| Crystal | Space group | Method | Result |
|---|---|---|---|
| ordered Sr₀.₅Ca₀.₅Br₂ | P2/c | DD-r2SCANH with spin-orbit coupling | calculated band-gap energy 7.35 eV |
| TiSnS₃ | P2₁/m | r2SCAN+rVV10 | net spin moment 0.00 Bohr magnetons per atom |
| GdO(OH) | P6₃mc | r2SCAN+rVV10 | site magnetic moment (max.) 6.86 Bohr magnetons; magnetization 0.00 T; energy gain of the FM state over the most stable alternative spin configuration -1 meV per magnetic atom |
| CuMnF₄ | C2/m | r2SCAN+U | mean atomic volume 11.5 Å³/atom |